triclinic InGaAs2O8 (P-1); MACE-MPA-0 (machine-learned potential); lowest optical phonon at the zone centre (negative if imaginary) 103.8 cm⁻¹
rhombohedral Ge5SnN8 (R-3m); r²SCAN; lowest optical phonon at the zone centre (negative if imaginary) 127.2 cm⁻¹; mean lattice thermal conductivity at 300 K 32.58 W/(m K); lattice thermal conductivity across the c axis at 300 K 32.05 W/(m K); mean lattice thermal conductivity at 300 K with a single isotope of each element 34.30 W/(m K)